DFT results

Formula  Space group  Theory  Bulk elastic modulus [GPa]
Nb2GaN  P63/mmc  PET-OMAD-S (machine-learned potential)  181
MgAl2Se4  I-42m  DFT (PBEsol)  39
Sr2ScO3Cl  P4/nmm  MACE-MPA-0 (machine-learned potential)  72
HfIr5Al4  P4/mmm  DFT (PBEsol)  244
ZrTiNb2Mn8  P3m1  DFT (PBEsol)  245
BaSn2Te3  Pmc21  DFT (PBEsol)  32
Cs2I3Br  Cm  DFT (PBEsol)  8
SrRh3Zn2  P6/mmm  DFT (PBEsol)  132
Pt4In  I4/m  PET-OMAD-S (machine-learned potential)  212
Hg3ZnSeTe3  Pmm2  DFT (r2SCAN)  45
Te4As3PS2  Cm  r2SCAN+D3(BJ)  14
Ru4Bi7Pb  Cm  PET-MAD-S 1.6 (machine-learned potential)  97